| crystal | space group | functional | remark | result |
|---|---|---|---|---|
| hexagonal In₄Se₃S | P6₃mc | ensemble Monte Carlo (on r2SCAN's valleys corrected by HSE06) | - | drop in electron drift velocity from its peak to its value at twice the peak field 31 %; peak electron drift velocity 1.40 10⁷ cm/s; electric field to reach 90% of the maximum electron drift velocity 16 kV/cm; Monte Carlo electron mobility along the field 1100 cm²/(V s); field E_peak of maximum electron drift velocity 23 kV/cm; average energy per electron in an electric field of 100 kV/cm 0.585 eV |
| GaSiTe | R-3m | ensemble Monte Carlo (on r2SCAN's valleys corrected by HSE06) | with couplings borrowed from higher states | drop in electron drift velocity from its peak to its value at twice the peak field 6 %; peak electron drift velocity 0.63 10⁷ cm/s; electric field to reach 90% of the maximum electron drift velocity 30 kV/cm; Monte Carlo electron mobility along the field 360 cm²/(V s); average energy per electron in an electric field of 100 kV/cm 0.189 eV; electron v_avg from x = 0 to 50 nm under an applied field of 100 kV/cm 0.78 10⁷ cm/s |
| tetragonal Zn₄SeS₃ | I4̄2m | ensemble Monte Carlo (on r2SCAN's valleys corrected by HSE06) | - | drop in electron drift velocity from its peak to its value at twice the peak field 32 %; peak electron drift velocity 1.84 10⁷ cm/s; electric field to reach 90% of the maximum electron drift velocity 46 kV/cm; Monte Carlo electron mobility along the field 540 cm²/(V s); field E_peak of maximum electron drift velocity 59 kV/cm; average energy per electron in an electric field of 100 kV/cm 0.866 eV |
| PbSi2O6 | P42/mnm | ensemble Monte Carlo (on r2SCAN's valleys corrected by HSE06) | - | drop in electron drift velocity from its peak to its value at twice the peak field 26 %; peak electron drift velocity 2.14 10⁷ cm/s; electric field to reach 90% of the maximum electron drift velocity 420 kV/cm; Monte Carlo electron mobility along the field 250 cm²/(V s); field E_peak of maximum electron drift velocity 690 kV/cm; average energy per electron in an electric field of 100 kV/cm 0.060 eV |
| Zn2TeSe | R3m | ensemble Monte Carlo (on r2SCAN's valleys corrected by HSE06) | - | drop in electron drift velocity from its peak to its value at twice the peak field 29 %; peak electron drift velocity 1.56 10⁷ cm/s; electric field to reach 90% of the maximum electron drift velocity 19 kV/cm; Monte Carlo electron mobility along the field 930 cm²/(V s); field E_peak of maximum electron drift velocity 25 kV/cm; average energy per electron in an electric field of 100 kV/cm 1.121 eV |
| GeS2 | P42/nmc | ensemble Monte Carlo (on r2SCAN's valleys corrected by HSE06) | - | drop in electron drift velocity from its peak to its value at twice the peak field 17 %; peak electron drift velocity 1.34 10⁷ cm/s; electric field to reach 90% of the maximum electron drift velocity 51 kV/cm; Monte Carlo electron mobility along the field 340 cm²/(V s); average energy per electron in an electric field of 100 kV/cm 0.249 eV; electron v_avg from x = 0 to 50 nm under an applied field of 100 kV/cm 1.62 10⁷ cm/s |
| chalcopyrite BeGeP₂ | - | ensemble Monte Carlo (on r2SCAN's valleys corrected by HSE06) | - | drop in electron drift velocity from its peak to its value at twice the peak field 8 %; peak electron drift velocity 1.06 10⁷ cm/s; electric field to reach 90% of the maximum electron drift velocity 44 kV/cm; Monte Carlo electron mobility along the field 590 cm²/(V s); average energy per electron in an electric field of 20 kV/cm 0.057 eV; electron v_avg from x = 0 to 50 nm under an applied field of 20 kV/cm 0.60 10⁷ cm/s |
| BeAl2Se4 | Pmn21 | ensemble Monte Carlo (on r2SCAN's valleys corrected by HSE06) | - | drop in electron drift velocity from its peak to its value at twice the peak field 3 %; peak electron drift velocity 1.33 10⁷ cm/s; electric field to reach 90% of the maximum electron drift velocity 37 kV/cm; Monte Carlo electron mobility along the field 680 cm²/(V s); average energy per electron in an electric field of 100 kV/cm 0.176 eV; electron v_avg from x = 0 to 50 nm under an applied field of 100 kV/cm 1.54 10⁷ cm/s |
| zinc-blende MgS | - | ensemble Monte Carlo (on r2SCAN's valleys corrected by HSE06) | - | drop in electron drift velocity from its peak to its value at twice the peak field 6 %; peak electron drift velocity 1.62 10⁷ cm/s; electric field to reach 90% of the maximum electron drift velocity 120 kV/cm; Monte Carlo electron mobility along the field 270 cm²/(V s); average energy per electron in an electric field of 100 kV/cm 0.080 eV; electron v_avg from x = 0 to 50 nm under an applied field of 100 kV/cm 1.23 10⁷ cm/s |
| monoclinic GaZn₄LiN₄ | C2 | ensemble Monte Carlo (on r2SCAN's valleys corrected by HSE06) | - | drop in electron drift velocity from its peak to its value at twice the peak field 28 %; peak electron drift velocity 3.32 10⁷ cm/s; electric field to reach 90% of the maximum electron drift velocity 61 kV/cm; Monte Carlo electron mobility along the field 1500 cm²/(V s); field E_peak of maximum electron drift velocity 92 kV/cm; electron v_avg from x = 0 to 50 nm under an applied field of 300 kV/cm 4.83 10⁷ cm/s |
| tetragonal Sn₂ZnBeAs₄ | I4̄ | ensemble Monte Carlo (on r2SCAN's valleys corrected by HSE06) | - | drop in electron drift velocity from its peak to its value at twice the peak field 11 %; peak electron drift velocity 1.01 10⁷ cm/s; electric field to reach 90% of the maximum electron drift velocity 6.0 kV/cm; Monte Carlo electron mobility along the field 4600 cm²/(V s); average energy per electron in an electric field of 100 kV/cm 0.398 eV; electron v_avg from x = 0 to 50 nm under an applied field of 100 kV/cm 1.77 10⁷ cm/s |
| tetragonal Cd₂GeSiAs₄ | I4̄ | ensemble Monte Carlo (on r2SCAN's valleys corrected by HSE06) | - | drop in electron drift velocity from its peak to its value at twice the peak field 25 %; peak electron drift velocity 2.03 10⁷ cm/s; electric field to reach 90% of the maximum electron drift velocity 2.6 kV/cm; Monte Carlo electron mobility along the field 9200 cm²/(V s); field E_peak of maximum electron drift velocity 3.6 kV/cm; average energy per electron in an electric field of 100 kV/cm 0.713 eV |